crystal, space group, case, theory, remark, conduction-band effective mass [mₑ], measured
cinnabar-type HgSe, -, [11-20]–[1-100] shear strain: +2.4%, rev-vdW-DF2, -, 1.22, "unstrained HgSe (zinc blende, F-43m): electron mass 0.03 m_e"
C2As2F12N2Te4, P21/c, at 2 GPa, r2SCAN+rVV10, -, 1.52, -
vacancy-ordered double perovskite Rb2SeBr6, Fm-3m, under uniaxial strain of -1.2% in the [111] direction, TASK, doubtful, 0.56, -
ordered Cd0.5Zn0.5S0.25Se0.75, R3m, -, DFT-r2SCAN, -, 0.12, -
Rb2ZnSnTe4, I-42m, under uniaxial strain of -1% in the [001] direction, DFT-r2SCAN, -, 0.35, -
C7H6N4Se, P-1, -, r2SCAN+rVV10, doubtful, 4.56, -
alpha-CaF2, -, -3% biaxial strain parallel to (110), DFT (LDA), -, 0.55, -
Ag3CuS2, I41/a, +1.6% biaxial strain in the (001) plane, AM05, -, 0.48, -
Pb2ZnF6, I4/mmm, -, DFT-PBEsol, -, 0.81, -
Ga4Al3Sb4As3, Imm2, -, DFT-r2SCAN, doubtful, 0.08, -
C4H9Cl2F3O3PSeSb, P21/c, -, HISS+SOC, -, 1.95, -
CuPS3, P42/mnm, at 1 gigapascals, DFT-r2SCAN, -, 2.09, -
MgSiO3, P21/c, +1% biaxial strain parallel to (100), DFT-HSE06, -, 0.43, -
C3I3As3, R-3c, at 3 GPa, HSE06+D3, -, 0.52, -
MgPb4SSe4, I4/m, +1% biaxial strain in the (001) plane, DFT-r2SCAN, -, 0.23, -
LiAlSe2, I-42d, -, DFT-HSE06, -, 0.39, -